OH-terminated α-cristobalite SiO2(101) with 4.9 single Si-OH groups per nm², band of the Si-O stretch of OH bonded to Si (one mode per cell) at the reacting site after the step B-O-H* + Hf(NMe2)4 → B-O-Hf(NMe2)3* + HNMe2 (earlier: BCl3 binds at O-H and loses Cl as HCl, then H2O replaces the grafted group's Cl with OH, releasing HCl (twice)), cell covering 1.6 square nanometres | r2SCAN+rVV10 (remark: the product may have lower forms) | average length of the stretching bonds 1.608 Å | k∥ (Cartesian, interatomic, along the bond) 29.4 eV/Å² | fraction of the band's vibrational character from the assigned motion 67 %